DFT results

| Formula | Space group | System | Functional | Bulk modulus [GPa] |
|---|---|---|---|---|
| intermetallic Nb3Cr5 | Cmmm | - | PET-OMat-S (machine-learned potential) | 199 |
| HfV2CrC4 (hafnium vanadium chromium carbide) | R3m | - | SevenNet-l3i5 (machine-learned potential) | 302 |
| MgCd2SSe2 | Imm2 | - | MACE-MPA-0 (machine-learned potential) | 44 |
| ordered Hg0.6Zn0.4Se | Cm | - | PET-MAD-S 1.6 (machine-learned potential) | 51 |
| intermetallic TiAg2Al5 | I4/mmm | using the TiCo2Al5 cell parameters | MACE-MPA-0 (machine-learned potential) | 225 |
| BaCrSe3 | Pm-3m | on the lattice of BaMoSe3 | DFT (PBEsol) | 52 |
| intermetallic Sc3HfCd4 | P4/mmm | - | DFT (PBEsol) | 84 |
| Hf2Au2Al3Ga | Fmmm | - | PET-MAD-S 1.6 (machine-learned potential) | 114 |